Calculated properties

crystal; space group; method; reciprocal of the direction-averaged inverse hole effective mass [m_e]
zinc-blende SiGe; F-43m; SCAN; 0.160
AgCu₂Al₃O₆; No. 12; PBEsol; 1.418